Simulation summary

Task: estimate the HSE06 result for Be substituting for Al (site 2 of 4) in Al7P2As5 [I-4m2] (1 in 14) (remark: doubtful: it includes the strain energy of another functional's geometry).
Answer: substitution energy 1.9 eV

Task: estimate the GAM result for Cl substituting for Se (site 1 of 2) in Ga₂Ag₂Se₃Po [#5] (substitution level 1/12).
Answer: computed E_gap (HOMO-LUMO) 0.000 eV

Task: estimate the PET-OMAD-S+D3(BJ) (machine-learned potential) result for the (11-20) surface of ordered ZnS₀.₄Se₀.₂Te₀.₄ [#160] (8.1 Å thick layer).
Answer: E_surf 0.5 J/m2

Q: What does r2SCAN+SOC give for the (11-20) surface of KIrF6 [R-3m] (3.8 Å film)?
A: The total magnetic moment per atom is 0.2 μB/atom.

Q: What does LDA give for the (110) surface of SnAu₃Ag [#15] (9.1 Å thick layer) (remark: doubtful: it includes the strain energy of another functional's geometry)?
A: The E_surf is 0.9 J/m2.

Q: What does HISS give for Cr substituting for Y (15-fold site) in Mn5Si3-type Y₅Si₃ (substitution level 1/20)?
A: The near-Fermi-level density of states (DOS, window half-width ≈ 0.4 eV) is 0.383 states/eV per atom, the spin polarization ratio near the Fermi energy is 1.52 %, the total spin magnetic moment of the cell is 2.784 Bohr magnetons and the maximum site-projected spin moment is 4.119 Bohr magnetons.

Q: What does PBEsol give for HfTaZr [P3m1]?
A: The reflectivity at 589 nm is 58.62 %, the real part of the complex refractive index at 589 nm is 2.405, the extinction coefficient k at 589 nm is 3.414, the real part of the complex refractive index at 193 nm is 1.192 and the extinction coefficient k at 193 nm is 2.530.

Q: What does r2SCAN+SOC give for Ga substituting for Mo (site 1 of 2) in MoN [#194] (substitution level 1/16)?
A: The near-Fermi-level density of states (DOS, window half-width ≈ 0.4 eV) is 0.368 states/eV per atom.

Q: What does HSE06 give for As substituting for S in a sheet of SnSSe (1 in 12)?
A: The cell parameter a is 3.747 angstrom, the unit-cell parameter b is 6.485 angstrom, the out-of-plane distance between the outermost atoms is 3.350 angstrom, the average distance from the dopant site to its 3 nearest neighbors is 2.789 angstrom and the relative change in area per atom is 0.303 %.

Task: estimate the LDA result for a neutral H interstitial in Ga2AlN3 [C2221] (48-atom cell, from the pure elements) (remark: doubtful: it includes the strain energy of another functional's geometry).
Answer: ΔE_f 2.7 eV

Q: What does r2SCAN give for WSrO₄ [#141]?
A: The E_form is -2.8 eV per atom.
Experiment gives WSrO4 (I41/a) a formation enthalpy of -398.3 kcal/mol (298 K).

Q: What does r2SCAN give for CuNi₃ [#12]?
A: The atomic volume is 11 Å³ per atom.